Calculated properties

formula, space group, case, functional, remark, E_surf [J m⁻²]
scandium platinum zinc silicide Sc3PtZn3Si2, P-62m, "(10-10) facet, 5.6 Å thick", HSE06 hybrid DFT, doubtful: it includes the strain energy of another functional's geometry, 1.66